Simulation summary

Au_n cluster (n = 6) on a clean wurtzite ZnO(10-10) slab, without surface reaction; DFT-PBEsol (remark: the same calculation in r2SCAN+rVV10 missed its lab check; a larger cell may hold a lower, longer shape); energy of the heaped or upright form less the flat-lying form: -0.28 eV
a-SiO₂ (4.1 OH/nm²), reaction O-[C3H9Si]* + Ir(acac)3 → O-Ir(acac)2* + [C3H9Si]acac (Ir(acac)3 = tris(acetylacetonato)iridium) at a full inhibitor layer of (dimethylamino)trimethylsilane (bound by SiMe3(NMe2) + H* → SiC3H9* + C2H7N; 2.8 per nm²), 1.45 nm² surface unit cell, gas-phase pressure of 10 Pa; transition-state theory on ωB97M-V//r2SCAN+rVV10 (remark: not checked against measurements; crowded by its periodic images; from a constrained structure, not a true saddle; one patch of a glass that a learned potential made; the slab has a lower form; with estimated vibrations); decadic logarithm of the rate coefficient in s⁻¹ for reaction out of the adsorbed state at 250 °C: -34.7
electron-induced heterolytic cleavage GeH₂(GeH₃) → GeH(GeH₃)⁺ + H⁻ in the gas phase; r2SCAN-D4//ωB97X-D3(BJ) (remark: not checked against measurements); thermochemical reaction threshold ΔE(0 K): 10.10 eV
freestanding (110)-oriented rutile TiO₂ (P42/mnm) film 6 cation layers thick, clean slab; r2SCAN+rVV10 (remark: not checked against measurements); average cation Bader charge in cation layer 1 from the surface (averaged over both surfaces): 2.31 e; average cation Bader charge in cation layer 2 from the surface (averaged over both surfaces): 2.35 e; average cation Bader charge in cation layer 3 from the surface (averaged over both surfaces): 2.35 e
near-interface As dangling-bond trap with Al, Ga and In back bonds (one of each) for Al₂O₃ on As-terminated In₀.₅Ga₀.₅As(001), 1.0 Å into the In0.5Ga0.5As from interface 2, the lower As-terminated (001) face of In0.5Ga0.5As against Al2O3, total charge 0, reaction: As• + H2 → As-H + H; DFT-r2SCAN (remark: one path at one site in one model; the released atom ends up bonded, not free; not checked against measurements); Ea (forward): 0.77 eV
tetragonal (P42/nmc) HfO2 with N on 3.12% of the anion sites and F on 3.12% of the anion sites, stress-free, Hf32O60N2F2 cell; DFT-r2SCAN (remark: not checked against measurements; the tetragonal cell is distorted, and is tetragonal only on average); mean optical dielectric constant: 4.72
the gas-phase reaction Ni(EtCp)2 + NH3 → Ni(EtCp)(NH2) + EtCpH; transition-state theory on PBE0-D3(BJ) (remark: not checked against measurements; the saddle lies below the separated products; the barrier from the reactants' complex may be much higher); log10 of the effective first-order rate constant in s⁻¹ for 100 Pa of coreactant at 200 °C: -10.6; log10 of the effective first-order rate constant in s⁻¹ for 100 Pa of coreactant at 300 °C: -8.4; log10 of the effective first-order rate constant in s⁻¹ for 100 Pa of coreactant at 400 °C: -6.8
cubic silver (No. 225), isolated [111] nanowire with a diameter of 0.56 nm, made, temperature 300 K, axial current flow, 10 atoms in the 1D unit cell; RPBE on rescaled r2SCAN geometries (remark: not checked against measurements; partly reconstructed from the ideal cut); ballistic Landauer conductance: 3.00 G₀; Sharvin conductance per unit cross section GSh/A: 0.909 ×10¹⁵ S/m²; ballistic conductance per area normalized to the bulk value: 1.10; bulk-normalized conductivity (CRTA, same τ as bulk): 0.968
P at the fcc Cu Σ17(410)[001] symmetric tilt grain boundary, solute concentration at the boundary of 1 atom/0.79 nm²; DFT-PBEsol (remark: the same calculation in r2SCAN missed its lab check); segregation energy at the most stable site, relative to a substitutional site in bulk Cu (negative = favorable segregation): -0.72 eV
monoclinic (P21/c) Hf0.5Zr0.5O2 with La on 6.25% of the cation sites and Ta on 6.25% of the cation sites, stress-free, one quasi-random Hf14Zr14La2Ta2O64 cell; DFT (LDA) (remark: not checked against measurements); total energy relative to the ferroelectric orthorhombic phase (Pca21): -24.2 meV per formula unit
MFM capacitor at 0 V (ferroelectric: tetragonal P4mm KNbO₃ (001), both electrodes: Rh (001)), 17 cation planes thick, ending in KO, fcc Rh strained to fit the film, abrupt single-domain model; r2SCAN+rVV10 (remark: the same calculation in HSE06 missed its lab check; a band edge is near the Fermi level in r2SCAN+rVV10, so carriers may spill into the film); n-type SBH (polarization away from the interface): 0.81 eV; electron barrier Φe at the interface with positive bound polarization charge: 0.16 eV; Schottky barrier for holes ΦBp (P away from the contact): 1.17 eV; hole barrier height for polarization directed toward the interface: 1.82 eV
gas-phase dissociative ionization e⁻ + Si(iPr)Cl3 → SiCl3⁺ + iPr + 2 e⁻; r2SCAN-D4//ωB97X-D3(BJ) (remark: not checked against measurements); thermochemical reaction threshold ΔE(0 K): 11.31 eV